First-principles data

With PBEsol+D3, we obtain for ordered Ge1.5Si1.5C [Pmm2, orthorhombic] a N(E) within ~0.4 eV of EF of 0.074 states/eV per atom.

With mBEEF, we obtain for La2Pt4Ga3Si [P-4m2, tetragonal] a N(E) within ~0.4 eV of EF of 0.526 states/eV per atom.

Calculations on Mo3VS7Te [Pm] with SG4 yield a N(E) within ~0.4 eV of EF of 0.382 states/eV per atom.

Calculations on germanium incorporated on the silicon sublattice (next to 4 Ni, 2 Rh and 4 Si) in RhNiSi2 [P4mm, tetragonal] (on 1 of 16 sublattice sites) with SG4 yield a N(E) within ~0.4 eV of EF of 0.392 states/eV per atom.

With r²SCAN, we obtain for EuGe2-type barium silicide a N(E) within ~0.4 eV of EF of 0.276 states/eV per atom, an isotropic shear modulus μ (Hill approximation) of 41.70 GPa, a Young's modulus E in the Hill approximation of 99.66 GPa, an elastic stiffness coefficient c11 of 122.4 GPa, an elastic stiffness coefficient c12 of 31.65 GPa and an elastic stiffness coefficient c13 of 26.90 GPa.

With WC, we obtain for Nb5S4 [I4/m, tetragonal] a N(E) within ~0.4 eV of EF of 0.514 states/eV per atom.

With r²SCAN, we obtain for Zr3TiCo4Ge4 [Cm, monoclinic] a N(E) within ~0.4 eV of EF of 0.740 states/eV per atom and a mixing enthalpy with respect to P63mc TiCoGe and P63mc ZrCoGe of 3.313 meV per atom.

With r²SCAN, we obtain for Ba3MnSb2O6 [P-3m1, trigonal] a N(E) within ~0.4 eV of EF of 0.190 states/eV per atom, a degree of spin polarisation around EF of 20.14 %, an isotropic shear modulus μ (Hill approximation) of 46.51 GPa, a Young's modulus E in the Hill approximation of 116.0 GPa, an elastic stiffness coefficient c11 of 152.0 GPa and an elastic stiffness coefficient c12 of 48.59 GPa.

Calculations on bromine incorporated on the selenium sublattice (site 1 of 4) in 4H-niobium(IV) selenide [P-6m2, hexagonal] (on 1 of 24 sublattice sites) with LDA yield a N(E) within ~0.4 eV of EF of 0.732 states/eV per atom.

With LDA (VWN), we obtain for aluminum incorporated on the nickel sublattice (14-fold site) in dinickel germanide [P6_3/mmc, hexagonal] (25% Al-doped) a N(E) within ~0.4 eV of EF of 0.377 states/eV per atom.

Calculations on a neutral Pd-on-Te antisite (3-fold site) in Pd2Te3 [R-3m] (35-atom cell) with r2SCAN+D3(BJ) yield a N(E) within ~0.4 eV of EF of 0.512 states/eV per atom.

Calculations on Cu3Au-type TiPt3 with vdW-DF3-opt2 yield a N(E) within ~0.4 eV of EF of 0.792 states/eV per atom.

Calculations on Ba2F5 [Ibam] with vdW-DF2 yield a N(E) within ~0.4 eV of EF of 1.052 states/eV per atom.

Calculations on a neutral selenium vacancy (site 1 of 3) in Pt3TeS2Se3 [P3m1, trigonal] (periodic cell with 36 atoms) with optB88-vdW yield a N(E) within ~0.4 eV of EF of 0.269 states/eV per atom.

Calculations on MgIr2In [Fm-3m, cubic] with HSE06 yield a N(E) within ~0.4 eV of EF of 0.240 states/eV per atom.

Calculations on manganese incorporated on the chromium sublattice in CrRhPtPd [P4mm, tetragonal] (on 1 of 8 sublattice sites) with PBEsol yield a N(E) within ~0.4 eV of EF of 0.955 states/eV per atom, a degree of spin polarisation around EF of -1.78 %, a cell spin magnetic moment of 0.771 μ_B and a maximum site-projected spin moment of 2.571 μ_B.

With SOGGA, we obtain for Br substituting for Te (site 2 of 7) in HfPd3Te7Se [P3m1] (1 in 21) a N(E) within ~0.4 eV of EF of 0.433 states/eV per atom.

With HSE06, we obtain for ScHfZr6 [P-6m2, hexagonal] a N(E) within ~0.4 eV of EF of 0.583 states/eV per atom.

With PBEsol, we obtain for a neutral lanthanum vacancy in La2Ag4ZnGa3 [P-4m2, tetragonal] (periodic cell with 30 atoms) a N(E) within ~0.4 eV of EF of 0.608 states/eV per atom.

With SG4, we obtain for germanium incorporated on the silicon sublattice in YMo2Si2C [P4/mmm, tetragonal] (on 1 of 16 sublattice sites) a N(E) within ~0.4 eV of EF of 0.546 states/eV per atom.

Calculations on a neutral carbon vacancy (next to 3 Si) in Sn2Si4C3Ge3 [P1, triclinic] (periodic cell with 24 atoms) with r²SCAN yield a N(E) within ~0.4 eV of EF of 0.181 states/eV per atom.

With r²SCAN, we obtain for a neutral palladium vacancy (site 1 of 3) in Ba2MgPd4In3 [P-4m2, tetragonal] (periodic cell with 30 atoms) a N(E) within ~0.4 eV of EF of 0.526 states/eV per atom.

Calculations on Rh substituting for Ru in Ba3Ru2ZnO9 [P-3m1] (1 in 4) with r²SCAN yield a N(E) within ~0.4 eV of EF of 0.625 states/eV per atom.

Calculations on Sc2Ni3Si [P63/mmc] with PBEsol yield a N(E) within ~0.4 eV of EF of 0.608 states/eV per atom.